First-principles data

At the HSE06 level, a Si dangling bond (backed by three C) with N in place of the Si near the interface of Al2O3 on 4H-SiC(0001) (0.9 Å into the 4H-SiC from interface 1, the Si face, (0001), of 4H-SiC against Al2O3) (remark: one site in one model; this method missed its lab check) shows a defect level (+1/0) above E_V of 4H-SiC of 0.80 eV and a defect level (0/-2) above E_V of 4H-SiC of 3.08 eV.

According to r2SCAN-D4//ωB97X-D3(BJ), the gas-phase DEA pathway of SiCl3(SH) with SiCl3⁻ as the ionic fragment and SH as the neutral fragment (remark: not checked against measurements) has a reaction threshold energy from thermochemistry at 0 K of 0.93 eV.

At the r2SCAN on r2SCAN+rVV10 geometries level, the reaction Y-O + H2O → Y-OH + H-O of one molecule with one Y-O bond in amorphous phase of Y2Si2O7 (on average for 3 bonds taken as representative) (remark: the same calculation in r2SCAN+rVV10 missed its lab check on reaction energies; a learned potential made the glass; the search is unsure in glasses with a metal; many such bonds gave no path; at some sites the attacked bond doesn't fully break) shows a net reaction energy E_rxn (reference: molecule in vacuum and empty glass matrix, negative values favorable) of 0.30 eV.

At the r2SCAN+rVV10 level, one Nb atom on free-standing graphene with a four-atom hole (one C and its three neighbours) whose 6 rim atoms each carry one H (at the transition state for passing through) shows a perpendicular distance from the mid-plane of the sheet of 0.28 angstrom, a Bader charge on the Nb atom of 1.14 e, a site-projected moment of Nb (Hirshfeld scheme) of 2.55 μB, a net magnetic moment (spin) of 3 μB, a minimum Nb–H separation of 2.14 angstrom and a minimum Nb–C separation of 2.27 angstrom.